Simulation summary

* MnFePtNi9 (P4mm), +2% biaxial strain in the (110) plane: DFT (PBE) lattice constant a 3.607 Å, lattice constant c 10.99 Å, density 9.691 g/cm³, mean distance to the nearest neighbour 2.510 Å, shortest distance from Fe to its first shell of neighbours 2.510 Å, longest distance from Fe to its first shell of neighbours 2.591 Å
* Pb3SnTi2O9 (Cm), uniaxial strain ε = -1% along [010]: DFT-LDA (remark: doubtful: the cell may not be fully relaxed) lattice constant a 9.831 Å, lattice constant c 6.857 Å, density 8.782 g/cm³, mean distance to the nearest neighbour 2.012 Å, shortest distance from O to its first shell of neighbours 1.809 Å, longest distance from O to its first shell of neighbours 2.106 Å